Simulation summary

compound & system & method & remark & result \\
\hline
TiO$_{2}$ in the rutile structure with Sn occupying 4 of the Ti sites in 8 formula units & one quasirandom arrangement, vanishing stress tensor, sp. gr. Cm & r²SCAN+rVV10 & not checked against measurements & effective coordination number of Sn 6; largest displacement of Sn from its ideal site 0.04 Å; largest displacement of O from its ideal site 0.10 Å \\
perovskite SrSnO3 & (001) film at 0% biaxial strain, space group Pnma & r²SCAN+rVV10 & not checked against measurements & effective coordination number of Sn 6; largest displacement of Sn from its ideal site 0.00 Å; largest displacement of O from its ideal site 0.39 Å \\
HfO$_{2}$, antipolar o-phase (Pbca), Sn on 6.25% of cation sites, 3.12% of O sites vacant and uncompensated & zero external stress, random alloy modelled by one Hf$_{30}$Sn$_{2}$O$_{62}$ SQS & r²SCAN+rVV10 & - & effective coordination number of Sn 4.9; mean bond length of Sn 2.274 Å; effective coordination number of Hf 6.7; mean bond length of Hf 2.128 Å; effective coordination number of O 3.4; mean bond length of O 2.131 Å \\
HfO$_{2}$:Sn (Pca2₁, Sn on 6.25% of cation sites) & (111) film, -2% epitaxial strain, one Hf$_{30}$Sn$_{2}$O$_{64}$ SQS supercell & r²SCAN+rVV10 & - & effective coordination number of Sn 6.7; mean bond length of Sn 2.109 Å; effective coordination number of Hf 6.8; mean bond length of Hf 2.117 Å; effective coordination number of O 3.4; mean bond length of O 2.115 Å \\
non-polar orthorhombic ZrO$_{2}$ (space group Pbcn) doped with 18.8 cat.% Sn & zero external stress, random alloy modelled by one Zr$_{26}$Sn$_{6}$O$_{64}$ SQS & r²SCAN+rVV10 & - & effective coordination number of Sn 5.9; mean bond length of Sn 2.068 Å; effective coordination number of Zr 5.8; mean bond length of Zr 2.095 Å; effective coordination number of O 2.9; mean bond length of O 2.089 Å \\
a (110) superlattice of rutile TiO2 and SnO2 & 2 and 1 cation planes in turn, stress-free, space group P2/m & r²SCAN+rVV10 & not checked against measurements; the rutile cell can't hold a distortion that may lower it & effective coordination number of Sn 6; largest displacement of Sn from its ideal site 0.00 Å; largest displacement of O from its ideal site 0.08 Å \\
a (111) superlattice of perovskite SrTiO3 and SrSnO3 & 1 and 1 cation planes in turn, stress-free, space group P21/c & r²SCAN+rVV10 & not checked against measurements & effective coordination number of Sn 6; largest displacement of Sn from its ideal site 0.00 Å; mean bond length of Ti 1.956 Å; shortest bond of Ti 1.955 Å; effective coordination number of Ti 6; largest displacement of Ti from its ideal site 0.00 Å \\
anatase TiO$_{2}$ with 1 Ti replaced by Sn in a supercell of 8 formula units & (101) epilayer, biaxial strain +2%, SG Cm & r²SCAN+rVV10 & not checked against measurements & effective coordination number of Sn 6; largest displacement of Sn from its ideal site 0.04 Å; largest displacement of O from its ideal site 0.13 Å \\